Calculated properties

Calculations on PdRh3Fe4 (space group Im-3m, cubic) with DFT-r2SCAN yield a largest atomic moment of 3.38 μB, a magnetisation of 1.76 T, a size of the spin polarisation at Fermi level of 82 % and a lead of parallel spins over the best other order of 21 meV per magnetic atom. Calculations on AlFeCoO4 (space group Imma, orthorhombic) with r²SCAN+U yield a largest atomic moment of 3.99 μB, a magnetisation of 0.33 T and a lead of parallel spins over the best other order of -61 meV per magnetic atom. Measurements on AlFeCoO4 (spinel, Fd-3m) find a saturation moment per atom of 0.133 μB (0 K). With DFT-r2SCAN, we obtain for Mn2CuF6 (space group P21/c, monoclinic) a largest atomic moment of 4.08 μB, a magnetisation of 0.00 T and a lead of parallel spins over the best other order of -2 meV per magnetic atom. Calculations on AlZnGd6 (space group P4/mmm, tetragonal) with DFT-PBE yield a largest atomic moment of 7.31 μB, a magnetisation of 0.00 T, a size of the spin polarisation at Fermi level of 0.0 % and a lead of parallel spins over the best other order of -14 meV per magnetic atom. Calculations on Na2MnBi2 (space group Ibam) with DFT-r2SCAN yield a largest atomic moment of 3.98 μB, a magnetisation of 0.23 T, a size of the spin polarisation at Fermi level of 100 % and a lead of parallel spins over the best other order of 72 meV per magnetic atom. With PBE0, we obtain for CrAsO4 (space group I41md) a largest atomic moment of 2.37 μB, a magnetisation of 0.00 T and a lead of parallel spins over the best other order of -12 meV per magnetic atom. Calculations on α-strontium manganese trioxide (space group P63/mmc, hexagonal) with r²SCAN+U yield a largest atomic moment of 2.51 μB, a magnetisation of 0.00 T and a lead of parallel spins over the best other order of -68 meV per magnetic atom. Experiment gives SrMnO3 (cubic perovskite, Pm-3m) an ordered moment of 2.6 μB (for Mn). With DFT-r2SCAN, we obtain for BaFe2N2 (space group I4/mmm) a largest atomic moment of 2.61 μB, a magnetisation of 0.00 T, a size of the spin polarisation at Fermi level of 0.0 % and a lead of parallel spins over the best other order of -389.9 meV per magnetic atom.